Computed values

Q: What does r2SCAN ΔSCF on r2SCAN+rVV10 geometries give for a surface Ru atom (bonded to 3 H and 9 Ru, and to C of the adsorbate; level with the adsorbate-free surface's top heavy atom) beside reacted C2H2 (turned into C2H3 (with H from the slab, on Ru)) on Ru(0001) with 1 ML of H in fcc sites (coverage 0.99 × 10¹⁴ cm⁻²) (remark: other products may be lower)?
A: The Ru 3d5/2 BE (vs. EF, one-point calibration to experiment) is 279.89 eV, the XPS chemical shift of Ru 3d5/2 from the substrate component is -0.10 eV, the Ru 3d5/2 BE shift from the substrate line (initial-state part only) is -0.01 eV and the Ru 3d5/2 core-level shift from the substrate line (final-state part only) is -0.09 eV.

Q: What does PBEsol ΔSCF on r2SCAN+rVV10 geometries give for a surface Ru atom (bonded to H, 6 Al and 4 Ru; level with the adsorbate-free surface's top heavy atom) beside reacted HCOOH (split into CHO2 (on Al and Ru) and H (on Ru)) on pristine RuAl (110) facet (coverage 1.00 × 10¹⁴ cm⁻²) (remark: its lab check passed, but had no case like this; its calibration, in a metal, may not carry over; other products may be lower)?
A: The Ru 3d5/2 BE (vs. EF, one-point calibration to experiment) is 278.61 eV.